Relaxed structures from a DFT study of CHOH adsorbed on Mo(321) precovered with 1.2 PhEt per nm²

They can include metastable forms and reference structures, such as a clean host or a free molecule. Learned potentials proposed many of the starting structures, and made any amorphous part.

A slab (C17H22Mo99O), relaxed in rev-vdW-DF2 with the first 45 atoms held:
139
Lattice="13.6343 0 0 -5.9991 12.2436 0 0 0 27.5" pbc="T T F"
Mo 0 0 6
Mo 2.363 1.36 6
Mo 4.727 2.721 6
Mo 7.09 4.081 6
Mo 9.453 5.442 6
Mo -1.818 6.802 6
Mo 0.545 8.162 6
Mo 2.909 9.523 6
Mo 5.272 10.883 6
Mo 9.271 0.291 6.841
Mo 11.635 1.652 6.841
Mo 0.364 3.012 6.841
Mo 2.727 4.373 6.841
Mo 5.09 5.733 6.841
Mo 7.453 7.093 6.841
Mo -3.818 8.454 6.841
Mo -1.454 9.814 6.841
Mo 0.909 11.175 6.841
Mo 4.908 0.583 7.683
Mo 7.272 1.943 7.683
Mo 9.635 3.304 7.683
Mo -1.636 4.664 7.683
Mo 0.727 6.025 7.683
Mo 3.09 7.385 7.683
Mo 5.454 8.745 7.683
Mo 7.817 10.106 7.683
Mo -3.454 11.466 7.683
Mo 0.545 0.875 8.525
Mo 2.909 2.235 8.525
Mo 5.272 3.595 8.525
Mo 7.635 4.956 8.525
Mo 9.998 6.316 8.525
Mo -1.272 7.677 8.525
Mo 1.091 9.037 8.525
Mo 3.454 10.397 8.525
Mo 5.817 11.758 8.525
Mo 9.817 1.166 9.366
Mo 12.18 2.526 9.366
Mo 0.909 3.887 9.366
Mo 3.272 5.247 9.366
Mo 5.636 6.608 9.366
Mo 7.999 7.968 9.366
Mo -3.272 9.328 9.366
Mo -0.909 10.689 9.366
Mo 1.454 12.049 9.366
Mo 3.098 0.11 10.218
Mo 5.462 1.476 10.21
Mo 7.818 2.832 10.226
Mo 10.171 4.203 10.214
Mo -1.095 5.556 10.211
Mo 1.276 6.911 10.226
Mo 3.638 8.277 10.209
Mo 6.001 9.639 10.204
Mo -5.268 11.005 10.22
Mo 5.851 4.497 11.041
Mo 8.196 5.857 11.042
Mo -0.702 8.57 11.042
Mo 1.654 9.927 11.041
Mo 12.393 0.42 11.063
Mo 1.12 1.785 11.073
Mo 3.492 3.149 11.073
Mo -3.081 7.219 11.085
Mo 4.02 11.296 11.086
Mo 8.013 0.696 11.93
Mo 10.383 2.074 11.9
Mo -0.922 3.424 11.866
Mo 1.44 4.758 11.904
Mo 3.832 6.136 11.872
Mo 6.193 7.494 11.871
Mo 8.552 8.872 11.924
Mo -2.717 10.217 11.88
Mo -0.339 11.568 11.873
Mo -0.539 6.431 12.735
Mo 3.668 0.975 12.751
Mo 6.016 2.389 12.771
Mo 8.389 3.69 12.761
Mo 10.717 5.062 12.77
Mo 1.863 7.737 12.754
Mo 4.181 9.136 12.779
Mo 6.569 10.531 12.777
Mo -4.671 11.856 12.799
Mo 12.898 1.281 13.468
Mo 1.609 2.598 13.465
Mo 3.957 4.016 13.459
Mo 6.36 5.434 13.541
Mo -2.547 8.083 13.451
Mo 4.553 12.14 13.482
Mo 8.709 6.654 13.62
Mo -0.175 9.486 13.559
Mo 2.176 10.709 13.618
Mo 6.132 0.346 14.243
Mo 8.611 1.513 14.243
Mo 10.921 2.883 14.251
Mo -0.426 4.246 14.304
Mo 2.019 5.628 14.292
Mo 4.408 6.981 14.344
Mo 6.689 8.508 14.251
Mo -4.477 9.683 14.267
Mo -2.133 11.013 14.318
H -0.702 6.494 15.553
C 7.574 5.702 15.652
C 1.034 9.824 15.662
H 7.885 4.674 15.861
C 0.766 5.179 15.897
C 6.131 5.987 15.858
C 8.581 6.723 15.863
H 1.342 8.805 15.909
C -0.412 10.116 15.861
C 2.03 10.86 15.859
O -0.574 5.685 16.117
C 8.134 8.1 16.104
C 1.581 12.237 16.108
H 9.558 6.413 16.245
H 3.5 7.267 16.179
H 3.012 10.568 16.247
C -0.777 11.512 16.215
C 5.746 7.367 16.253
H 5.593 5.17 16.352
H -0.952 9.327 16.396
C 6.222 0.276 16.477
H 8.352 0.699 16.488
C 6.771 8.354 16.478
H 8.899 8.807 16.493
H -1.746 11.672 16.723
H 0.993 4.529 16.759
H 4.843 1.862 16.918
H 6.539 2.352 16.916
C 4.377 7.582 16.864
H 6.503 9.306 16.947
H 4.221 8.66 17.025
C 5.855 1.541 17.219
H 4.184 5.71 17.979
C 4.121 6.793 18.153
H 3.116 7.011 18.543
C 5.918 1.342 18.741
H 4.864 7.065 18.917
H 5.223 0.554 19.066
H 6.93 1.052 19.058
H 5.647 2.271 19.265

A slab (C17H22Mo99O), relaxed in rev-vdW-DF2 with the first 45 atoms held:
139
Lattice="13.6343 0 0 -5.9991 12.2436 0 0 0 27.5" pbc="T T F"
Mo 0 0 6
Mo 2.363 1.36 6
Mo 4.727 2.721 6
Mo 7.09 4.081 6
Mo 9.453 5.442 6
Mo -1.818 6.802 6
Mo 0.545 8.162 6
Mo 2.909 9.523 6
Mo 5.272 10.883 6
Mo 9.271 0.291 6.841
Mo 11.635 1.652 6.841
Mo 0.364 3.012 6.841
Mo 2.727 4.373 6.841
Mo 5.09 5.733 6.841
Mo 7.453 7.093 6.841
Mo -3.818 8.454 6.841
Mo -1.454 9.814 6.841
Mo 0.909 11.175 6.841
Mo 4.908 0.583 7.683
Mo 7.272 1.943 7.683
Mo 9.635 3.304 7.683
Mo -1.636 4.664 7.683
Mo 0.727 6.025 7.683
Mo 3.09 7.385 7.683
Mo 5.454 8.745 7.683
Mo 7.817 10.106 7.683
Mo -3.454 11.466 7.683
Mo 0.545 0.875 8.525
Mo 2.909 2.235 8.525
Mo 5.272 3.595 8.525
Mo 7.635 4.956 8.525
Mo 9.998 6.316 8.525
Mo -1.272 7.677 8.525
Mo 1.091 9.037 8.525
Mo 3.454 10.397 8.525
Mo 5.817 11.758 8.525
Mo 9.817 1.166 9.366
Mo 12.18 2.526 9.366
Mo 0.909 3.887 9.366
Mo 3.272 5.247 9.366
Mo 5.636 6.608 9.366
Mo 7.999 7.968 9.366
Mo -3.272 9.328 9.366
Mo -0.909 10.689 9.366
Mo 1.454 12.049 9.366
Mo 3.095 0.113 10.22
Mo 5.456 1.474 10.23
Mo 7.821 2.836 10.214
Mo 10.182 4.198 10.207
Mo -1.087 5.551 10.217
Mo 1.281 6.909 10.215
Mo 3.644 8.274 10.206
Mo 6.004 9.637 10.224
Mo -5.269 11.002 10.213
Mo 12.378 0.417 11.04
Mo 3.472 3.128 11.043
Mo 5.833 4.489 11.04
Mo -0.695 8.57 11.035
Mo 4.022 11.299 11.036
Mo 1.102 1.775 11.093
Mo 8.196 5.855 11.089
Mo -3.056 7.226 11.069
Mo 1.664 9.932 11.078
Mo 8.012 0.699 11.876
Mo 10.384 2.05 11.867
Mo -0.899 3.434 11.925
Mo 1.465 4.779 11.883
Mo 3.845 6.123 11.874
Mo 6.199 7.501 11.925
Mo 8.568 8.877 11.903
Mo -2.692 10.217 11.9
Mo -0.359 11.576 11.921
Mo 3.655 1.012 12.765
Mo 6.052 2.325 12.755
Mo 8.357 3.704 12.769
Mo 10.744 5.092 12.776
Mo -0.491 6.431 12.789
Mo 1.84 7.779 12.758
Mo 4.213 9.193 12.761
Mo 6.578 10.507 12.752
Mo -4.725 11.883 12.765
Mo 1.631 2.644 13.464
Mo 4.002 4.054 13.541
Mo 8.738 6.693 13.492
Mo -2.552 8.055 13.475
Mo 2.188 10.788 13.453
Mo 4.551 12.224 13.531
Mo 12.886 1.215 13.646
Mo 6.349 5.282 13.649
Mo -0.191 9.372 13.574
Mo 6.242 0.138 14.247
Mo 10.84 3.035 14.246
Mo 4.31 7.137 14.241
Mo 6.784 8.313 14.244
Mo -4.575 9.68 14.229
Mo 8.581 1.478 14.313
Mo -0.298 4.241 14.259
Mo 2.042 5.57 14.326
Mo -2.251 11.076 14.259
C -0.443 10.524 15.397
C 11.762 0.197 15.613
C 5.207 4.307 15.621
C 10.322 0.514 15.843
H 5.477 3.27 15.848
C 3.766 4.632 15.849
H 6.04 11.403 15.827
C 12.825 1.171 15.864
C 6.271 5.281 15.87
C -1.254 2.568 16.043
H 0.377 11.005 16.01
C 5.835 6.676 16.057
C 9.988 1.898 16.237
H 7.87 3.887 16.175
C 3.438 6.025 16.224
H -5.215 12.009 16.204
H -1.83 9.41 16.316
O -1.602 10.364 16.316
H 3.77 11.958 16.35
C 11.033 2.866 16.447
H -0.469 3.268 16.414
H 3.216 3.841 16.371
C 4.488 6.985 16.445
H 6.623 7.372 16.426
H 1.241 1.444 16.464
H 8.317 5.562 16.473
C 0.422 0.719 16.629
C 7.506 4.825 16.626
H 9.056 2.059 16.801
H 2.496 6.208 16.768
H 10.805 3.822 16.927
H 4.261 7.944 16.918
C 0.144 0.563 18.13
C 7.234 4.634 18.124
H 6.456 3.873 18.288
H 6.99 12.06 18.306
H -0.188 1.513 18.576
H 6.89 5.57 18.59
H 1.049 0.234 18.662
H 8.145 4.31 18.651

A slab (C17H22Mo99O), relaxed in rev-vdW-DF2 with the first 45 atoms held:
139
Lattice="13.6343 0 0 -5.9991 12.2436 0 0 0 27.5" pbc="T T F"
Mo 0 0 6
Mo 2.363 1.36 6
Mo 4.727 2.721 6
Mo 7.09 4.081 6
Mo 9.453 5.442 6
Mo -1.818 6.802 6
Mo 0.545 8.162 6
Mo 2.909 9.523 6
Mo 5.272 10.883 6
Mo 9.271 0.291 6.841
Mo 11.635 1.652 6.841
Mo 0.364 3.012 6.841
Mo 2.727 4.373 6.841
Mo 5.09 5.733 6.841
Mo 7.453 7.093 6.841
Mo -3.818 8.454 6.841
Mo -1.454 9.814 6.841
Mo 0.909 11.175 6.841
Mo 4.908 0.583 7.683
Mo 7.272 1.943 7.683
Mo 9.635 3.304 7.683
Mo -1.636 4.664 7.683
Mo 0.727 6.025 7.683
Mo 3.09 7.385 7.683
Mo 5.454 8.745 7.683
Mo 7.817 10.106 7.683
Mo -3.454 11.466 7.683
Mo 0.545 0.875 8.525
Mo 2.909 2.235 8.525
Mo 5.272 3.595 8.525
Mo 7.635 4.956 8.525
Mo 9.998 6.316 8.525
Mo -1.272 7.677 8.525
Mo 1.091 9.037 8.525
Mo 3.454 10.397 8.525
Mo 5.817 11.758 8.525
Mo 9.817 1.166 9.366
Mo 12.18 2.526 9.366
Mo 0.909 3.887 9.366
Mo 3.272 5.247 9.366
Mo 5.636 6.608 9.366
Mo 7.999 7.968 9.366
Mo -3.272 9.328 9.366
Mo -0.909 10.689 9.366
Mo 1.454 12.049 9.366
Mo 3.094 0.121 10.218
Mo 5.462 1.469 10.217
Mo 7.824 2.834 10.21
Mo 10.183 4.192 10.226
Mo -1.099 5.564 10.216
Mo 1.27 6.916 10.214
Mo 3.639 8.27 10.226
Mo 5.999 9.638 10.211
Mo -5.271 11 10.204
Mo 8.21 5.855 11.04
Mo -3.076 7.216 11.042
Mo 1.66 9.929 11.043
Mo 4.012 11.289 11.04
Mo 12.377 0.411 11.088
Mo 1.12 1.779 11.064
Mo 3.483 3.143 11.073
Mo 5.855 4.505 11.071
Mo -0.719 8.577 11.089
Mo 8.023 0.683 11.876
Mo 10.377 2.06 11.929
Mo -0.888 3.433 11.902
Mo 1.445 4.783 11.863
Mo 3.81 6.121 11.91
Mo 6.194 7.495 11.872
Mo 8.559 8.854 11.865
Mo -2.721 10.235 11.92
Mo -0.355 11.575 11.883
Mo 1.831 7.786 12.74
Mo 3.688 0.973 12.797
Mo 6.029 2.329 12.754
Mo 8.385 3.748 12.766
Mo 10.754 5.059 12.76
Mo -0.547 6.42 12.767
Mo 4.234 9.1 12.76
Mo 6.54 10.505 12.767
Mo -4.706 11.889 12.775
Mo 12.918 1.252 13.484
Mo 1.625 2.64 13.468
Mo 3.975 3.953 13.468
Mo 6.319 5.358 13.461
Mo 8.725 6.786 13.529
Mo -0.184 9.438 13.453
Mo -2.571 8.024 13.636
Mo 2.182 10.839 13.553
Mo 4.53 12.072 13.643
Mo 8.497 1.695 14.242
Mo 10.975 2.871 14.242
Mo -0.35 4.24 14.247
Mo -4.602 9.838 14.249
Mo 6.227 0.126 14.325
Mo 1.957 5.601 14.301
Mo 4.416 6.996 14.305
Mo 6.777 8.299 14.318
Mo -2.116 11.042 14.26
C 9.944 7.001 15.615
H 1.705 7.816 15.603
C 3.397 11.113 15.632
H 10.224 5.963 15.824
C 8.505 7.315 15.844
C 3.164 6.482 15.898
C -2.632 7.977 15.861
H 3.673 10.081 15.872
C 1.957 11.437 15.857
C 4.459 12.092 15.867
C 10.019 1.243 16.056
O 1.832 6.995 16.148
C -3.075 9.371 16.051
C 7.623 0.589 16.222
H -1.009 6.591 16.154
C 8.169 8.699 16.241
H 6.061 10.702 16.176
H 7.949 6.515 16.345
C 8.673 1.549 16.448
H 10.807 1.94 16.424
H -0.586 8.275 16.441
H -2.288 10.069 16.42
H 1.407 10.653 16.39
H 12.506 0.136 16.464
C -4.421 9.667 16.455
C -1.386 7.528 16.601
C 5.698 11.642 16.622
H 3.404 5.822 16.747
H 6.68 0.773 16.763
H 7.235 8.856 16.804
H 8.443 2.508 16.918
H -4.651 10.622 16.935
C -1.635 7.34 18.102
C 5.428 11.46 18.122
H -2.403 6.571 18.278
H 4.657 10.692 18.292
H 11.075 0.153 18.581
H -0.711 7.023 18.609
H -1.981 8.274 18.57
H 6.342 11.147 18.651
